First-principles data

LaHfBiO6 (P312, no. 149) | PBEsol | elastic stiffness c33: 131.8 GPa | elastic stiffness c44: 55.21 GPa | Poisson's ratio ν_H in the Hill approximation: 0.328 | longitudinal sound speed in the polycrystalline material: 4.964 km/s | transverse elastic wave velocity in the polycrystal: 2.514 km/s | Debye temperature from elastic constants: 340.6 K
Mg2CuAlS4 (I-42m), on the lattice of Mg2CuAlSe4 | r2SCAN | elastic stiffness c33: 63.38 GPa | elastic stiffness c44: 27.33 GPa | Poisson's ratio ν_H in the Hill approximation: 0.234 | longitudinal sound speed in the polycrystalline material: 5.115 km/s | transverse elastic wave velocity in the polycrystal: 3.014 km/s | Debye temperature from elastic constants: 345.5 K
MoV2N (P4/nmm, no. 129) | HSE06 (remark: doubtful) | elastic stiffness c33: 457.4 GPa
AgNi2AlTe4 (I-42m, no. 121) | PBEsol | elastic stiffness c33: 72.89 GPa | elastic stiffness c44: 13.84 GPa | Poisson's ratio ν_H in the Hill approximation: 0.417 | longitudinal sound speed in the polycrystalline material: 3.605 km/s | transverse elastic wave velocity in the polycrystal: 1.359 km/s | Debye temperature from elastic constants: 155.5 K
Mn2P (dimanganese phosphide) (P63/mmc, no. 194) | HISS | elastic stiffness c33: 474.9 GPa | elastic stiffness c44: 136.1 GPa | Poisson's ratio ν_H in the Hill approximation: 0.287 | longitudinal sound speed in the polycrystalline material: 7.521 km/s | transverse elastic wave velocity in the polycrystal: 4.113 km/s | Debye temperature from elastic constants: 618.2 K
Ca2YO3 (P-3m1, no. 164) | r2SCAN | elastic stiffness c33: 238.9 GPa | elastic stiffness c44: 95.61 GPa | Poisson's ratio ν_H in the Hill approximation: 0.225 | longitudinal sound speed in the polycrystalline material: 7.543 km/s | transverse elastic wave velocity in the polycrystal: 4.496 km/s | Debye temperature from elastic constants: 618.9 K
Rb3ClBr2 (P-3m1, no. 164), on the lattice of Cs3ClBr2 | LDA | elastic stiffness c33: 17.34 GPa | elastic stiffness c44: 8.39 GPa | Poisson's ratio ν_H in the Hill approximation: 0.203 | longitudinal sound speed in the polycrystalline material: 2.496 km/s | transverse elastic wave velocity in the polycrystal: 1.524 km/s | Debye temperature from elastic constants: 145.1 K
Ta4RhSn (I422, no. 97) | r2SCAN | elastic stiffness c33: 335.4 GPa | elastic stiffness c44: 2.92 GPa | Poisson's ratio ν_H in the Hill approximation: 0.450
SrAu4Bi4 (I4/m, no. 87) | r2SCAN | elastic stiffness c33: 93.28 GPa | elastic stiffness c44: 7.65 GPa | Poisson's ratio ν_H in the Hill approximation: 0.391 | longitudinal sound speed in the polycrystalline material: 2.301 km/s | transverse elastic wave velocity in the polycrystal: 0.974 km/s | Debye temperature from elastic constants: 108.5 K
Ni3Al3Si (R-3m, no. 166) | PBEsol | elastic stiffness c33: 301.6 GPa | elastic stiffness c44: 73.83 GPa | Poisson's ratio ν_H in the Hill approximation: 0.277 | longitudinal sound speed in the polycrystalline material: 7.138 km/s | transverse elastic wave velocity in the polycrystal: 3.966 km/s | Debye temperature from elastic constants: 563.6 K
Pt2ZnGa2 (P-3m1) | LDA | elastic stiffness c33: 295.9 GPa | elastic stiffness c44: 44.75 GPa | Poisson's ratio ν_H in the Hill approximation: 0.362 | longitudinal sound speed in the polycrystalline material: 4.316 km/s | transverse elastic wave velocity in the polycrystal: 2.008 km/s | Debye temperature from elastic constants: 269.1 K
InGaF6 (R-3, no. 148) | PBEsol | elastic stiffness c33: 90.58 GPa | elastic stiffness c44: 50.35 GPa | Poisson's ratio ν_H in the Hill approximation: 0.100 | longitudinal sound speed in the polycrystalline material: 3.812 km/s | transverse elastic wave velocity in the polycrystal: 2.542 km/s | Debye temperature from elastic constants: 350.2 K
KZn4P3 (R-3m) | PBEsol+D3(BJ) | elastic stiffness c33: 102.9 GPa | elastic stiffness c44: 34.91 GPa | Poisson's ratio ν_H in the Hill approximation: 0.244 | longitudinal sound speed in the polycrystalline material: 5.194 km/s | transverse elastic wave velocity in the polycrystal: 3.024 km/s | Debye temperature from elastic constants: 376.7 K
CaSn2S3 (P-3m1, no. 164) | PBEsol | elastic stiffness c33: 94.21 GPa | elastic stiffness c44: 50.07 GPa | median optical excitation energy: 3.223 eV | Poisson's ratio ν_H in the Hill approximation: 0.269 | longitudinal sound speed in the polycrystalline material: 4.937 km/s | transverse elastic wave velocity in the polycrystal: 2.774 km/s
Rh3IrAl4 (P4/mmm, no. 123) | r2SCAN | elastic stiffness c33: 357.2 GPa | elastic stiffness c44: 124.6 GPa | Poisson's ratio ν_H in the Hill approximation: 0.279 | longitudinal sound speed in the polycrystalline material: 6.294 km/s | transverse elastic wave velocity in the polycrystal: 3.484 km/s | Debye temperature from elastic constants: 488.4 K
Ba5Zn6 (P-6m2, no. 187) | r2SCAN | elastic stiffness c33: 37.85 GPa | elastic stiffness c44: 12.16 GPa | Poisson's ratio ν_H in the Hill approximation: 0.306 | longitudinal sound speed in the polycrystalline material: 2.660 km/s | transverse elastic wave velocity in the polycrystal: 1.408 km/s | Debye temperature from elastic constants: 149.1 K